Within r²SCAN + Kubo-Greenwood on PBEsol geometries, antisite disorder in HfSi (Pnma) (long-range order parameter 0.75, where 1 is ordered and 0 random, atoms at rest, averaged over directions) (remark: not checked against measurements; spin-orbit coupling, which is left out, would probably raise it; the lattice partly rebuilt itself on relaxing; a cell changed shape, which a film might not allow) is found to have a ρ$_0$ of 182 μΩ·cm. Randomly distributed Rh vacancies in RhSi (rhodium silicide) (No. 62) (12% of Rh sites, equivalent to 6.0 per 100 total lattice sites, no thermal vibrations, isotropic average) was studied in LDA + Kubo-Greenwood on PBEsol geometries (remark: not checked against measurements; the true value may be far higher, owing to localization; the host has few or slow carriers, so it may be off severalfold), where its ρ$_0$ equals 311 μΩ·cm and its ratio of residual resistivity ρ$_0$ to defect content equals 52 μΩ cm per % of sites. Within LDA + Kubo-Greenwood on PBEsol geometries, randomly distributed W vacancies in WC (tungsten carbide) (No. 187) (12% of W sites, equivalent to 5.9 per 100 total lattice sites, no thermal vibrations, isotropic average) (remark: not checked against measurements; some light atoms bonded to each other) is found to have a ρ$_0$ of 262 μΩ·cm and a ratio of residual resistivity ρ$_0$ to defect content of 45 μΩ cm per % of sites. Randomly placed H atoms on N sites in ZrN (Fm-3m) (12.0 per 100 lattice sites, or 24% of the N sites, atoms at rest, averaged over directions) was studied in LDA + Kubo-Greenwood on PBEsol geometries (remark: not checked against measurements), where its ρ$_0$ equals 149 μΩ·cm and its ratio of residual resistivity ρ$_0$ to defect content equals 12 μΩ cm per % of sites. amorphous-phase Re$_2$Al (prepared by melt quenching, static atoms) was studied in r²SCAN + Kubo-Greenwood on PBEsol geometries (remark: this method missed its lab check on glasses; not fully relaxed; a learned potential made the glass), where its ρ$_{res}$ equals 168 μΩ·cm. Within LDA + Kubo-Greenwood on PBEsol geometries, random substitution of titanium by silicon in TiSi$_2$ (titanium disilicide) (No. 70) (9% of Ti sites, equivalent to 2.9 per 100 total lattice sites, no thermal vibrations, isotropic average) (remark: not checked against measurements) is found to have a ρ$_0$ of 58.7 μΩ·cm and a ratio of residual resistivity ρ$_0$ to defect content of 21 μΩ cm per % of sites. amorphous RuAl (melt-quenched, atoms at rest) was studied in LDA + Kubo-Greenwood on PBEsol geometries (remark: the same calculation in r2SCAN missed its lab check on glasses; one sample is partly crystalline; a learned potential made the glass), where its ρ$_{res}$ equals 198 μΩ·cm. Within r²SCAN + Kubo-Greenwood on PBEsol geometries, random substitution of niobium by aluminum in Al$_3$Nb (niobium trialuminide) (No. 139) (tetragonal D022, Nb-site defect fraction 48%, equivalent to 12.0 in every 100 lattice sites, static atoms, orientationally averaged) (remark: not checked against measurements; unreliable and perhaps mostly an artifact, as the method gives even the perfect crystal a sizable resistivity; the host has few or slow carriers, so it may be off severalfold; a cell changed shape, which a film might not allow) is found to have a ρ$_0$ of 118 μΩ·cm and a ratio of residual resistivity ρ$_0$ to defect content of 9.9 μΩ cm per % of sites. Random substitution of tungsten by phosphorus in W (tungsten) (No. 229) (c = 3.0/100 per lattice site, no phonons, direction-averaged) was studied in PBEsol + Kubo-Greenwood (remark: not checked against measurements; spin-orbit coupling, which is left out, would probably raise it), where its ρ$_0$ equals 29.7 μΩ·cm and its ratio of residual resistivity ρ$_0$ to defect content equals 9.9 μΩ cm per % of sites. Randomly distributed substitutional Si on V sites in V$_3$Si (trivanadium silicide) (No. 223) (8% of V sites, equivalent to 6.2 per 100 total lattice sites, no thermal vibrations, isotropic average) was studied in LDA + Kubo-Greenwood on PBEsol geometries (remark: not checked against measurements), where its ρ$_0$ equals 115 μΩ·cm and its ratio of residual resistivity ρ$_0$ to defect content equals 18 μΩ cm per % of sites. Within r²SCAN + Kubo-Greenwood on PBEsol geometries, randomly distributed C interstitials in NiSi (nickel monosilicide) (No. 62) (c = 3.1/100 per lattice site, initialized at the position found in a DFT site search, static ions, averaged over current directions) (remark: not checked against measurements; the interstitials may not be on their most stable site; another site could change it twofold or more) is found to have a ρ$_0$ of 73.2 μΩ·cm and a ratio of residual resistivity ρ$_0$ to defect content of 23 μΩ cm per % of sites. Within r²SCAN + Kubo-Greenwood on PBEsol geometries, randomly distributed O interstitials in IrAl (No. 221) (c = 6.1/100 per lattice site, no phonons, direction-averaged) (remark: not checked against measurements; spin-orbit coupling, which is left out, would probably raise it; a cell changed shape, which a film might not allow; not fully relaxed) is found to have a ρ$_0$ of 159 μΩ·cm and a ratio of residual resistivity ρ$_0$ to defect content of 26 μΩ cm per % of sites. Random substitution of tantalum by silicon in Ta$_2$Si (ditantalum silicide) (No. 140) (9% of Ta sites, equivalent to 6.2 per 100 total lattice sites, no thermal vibrations, isotropic average) was studied in PBEsol + Kubo-Greenwood (remark: not checked against measurements; spin-orbit coupling, which is left out, would probably raise it), where its ρ$_0$ equals 117 μΩ·cm and its ratio of residual resistivity ρ$_0$ to defect content equals 19 μΩ cm per % of sites. Randomly distributed O interstitials in IrSi (iridium monosilicide) (No. 62) (c = 12.0/100 per lattice site, no phonons, direction-averaged) was studied in PBEsol + Kubo-Greenwood (remark: not checked against measurements; the true value may be far higher, owing to localization; part may come from the host's own distortion; a cell changed shape, which a film might not allow), where its ρ$_0$ equals 422 μΩ·cm and its ratio of residual resistivity ρ$_0$ to defect content equals 35 μΩ cm per % of sites. Randomly distributed H interstitials in Rh (rhodium) (No. 225) (c = 5.8/100 per lattice site, no phonons, direction-averaged) was studied in r²SCAN + Kubo-Greenwood on PBEsol geometries (remark: not checked against measurements; the extrapolation to zero broadening is over 20% unsure; may be somewhat high, as the method gives the perfect crystal a resistivity too), where its ρ$_0$ equals 1.3 μΩ·cm and its ratio of residual resistivity ρ$_0$ to defect content equals 0.23 μΩ cm per % of sites. Random substitution of nickel by aluminum in NiAl (nickel monoaluminide) (No. 221) (6% of Ni sites, equivalent to 2.8 per 100 total lattice sites, no thermal vibrations, isotropic average) was studied in PBEsol + Kubo-Greenwood (remark: not checked against measurements), where its ρ$_0$ equals 6.4 μΩ·cm and its ratio of residual resistivity ρ$_0$ to defect content equals 2.3 μΩ cm per % of sites. Within r²SCAN + Kubo-Greenwood on PBEsol geometries, chemical (antisite) disorder in HfSi$_2$ (hafnium disilicide) (No. 63) (LRO parameter 0.76, ordered = 1, random = 0, no phonons, orientation-averaged) (remark: not checked against measurements; the lattice partly rebuilt itself on relaxing) is found to have a ρ$_0$ of 175 μΩ·cm. Random substitution of rhodium by ruthenium in RhAl (rhodium aluminide) (No. 221) (6% of Rh sites, equivalent to 2.8 per 100 total lattice sites, no thermal vibrations, isotropic average) was studied in LDA + Kubo-Greenwood on PBEsol geometries (remark: not checked against measurements; the extrapolation to zero broadening is over 20% unsure; may be somewhat high, as the method gives the perfect crystal a resistivity too), where its ρ$_0$ equals 4.1 μΩ·cm and its ratio of residual resistivity ρ$_0$ to defect content equals 1.4 μΩ cm per % of sites. Within PBEsol + Kubo-Greenwood, amorphous-phase Al$_4$Ca (prepared by melt quenching, static atoms) (remark: the same calculation in r2SCAN missed its lab check on glasses; a learned potential made the glass) is found to have a ρ$_{res}$ of 92.3 μΩ·cm. Within LDA + Kubo-Greenwood on PBEsol geometries, random substitution of scandium by aluminum in Al$_3$Sc (scandium trialuminide) (No. 221) (12% of Sc sites, equivalent to 2.9 per 100 total lattice sites, no thermal vibrations, isotropic average) (remark: not checked against measurements) is found to have a ρ$_0$ of 31.3 μΩ·cm and a ratio of residual resistivity ρ$_0$ to defect content of 11 μΩ cm per % of sites. Within LDA + Kubo-Greenwood on PBEsol geometries, randomly distributed Al vacancies in TiAl (titanium aluminide) (No. 123) (6% of Al sites, equivalent to 2.9 per 100 total lattice sites, no thermal vibrations, isotropic average) (remark: not checked against measurements; the extrapolation to zero broadening is over 20% unsure) is found to have a ρ$_0$ of 24.0 μΩ·cm and a ratio of residual resistivity ρ$_0$ to defect content of 8.2 μΩ cm per % of sites. Random substitution of hafnium by aluminum in HfN (hafnium nitride) (No. 225) (24% of Hf sites, equivalent to 12.0 per 100 total lattice sites, no thermal vibrations, isotropic average) was studied in LDA + Kubo-Greenwood on PBEsol geometries (remark: not checked against measurements), where its ρ$_0$ equals 71.1 μΩ·cm and its ratio of residual resistivity ρ$_0$ to defect content equals 5.9 μΩ cm per % of sites. Within PBEsol + Kubo-Greenwood, randomly distributed Ta vacancies in TaN (tantalum nitride) (No. 187) (6% of Ta sites, equivalent to 2.9 per 100 total lattice sites, no thermal vibrations, isotropic average) (remark: not checked against measurements; unreliable and perhaps mostly an artifact, as the method gives even the perfect crystal a sizable resistivity; the host has few or slow carriers, so it may be off severalfold) is found to have a ρ$_0$ of 585 μΩ·cm and a ratio of residual resistivity ρ$_0$ to defect content of 200 μΩ cm per % of sites. Within LDA + Kubo-Greenwood on PBEsol geometries, randomly placed Si atoms on Pt sites in PtSi (Pnma) (6.0 per 100 lattice sites, or 12% of the Pt sites, atoms at rest, averaged over directions) (remark: not checked against measurements; the perfect host distorts too; part may come from the host's own distortion; many defects may have changed form on relaxing) is found to have a ρ$_0$ of 156 μΩ·cm and a ratio of residual resistivity ρ$_0$ to defect content of 26 μΩ cm per % of sites.